| Formula | Symmetry | System | Functional | Remark | Energy per atom referenced to the P3m1-ordered phase with 40% unlike pairs [meV/atom] |
|---|---|---|---|---|---|
| ZrMoSi2C4 | P3m1 | P3m1 order with 10% unlike pairs | AM05 | doubtful: it includes the strain energy of another functional's geometry | -101.6 |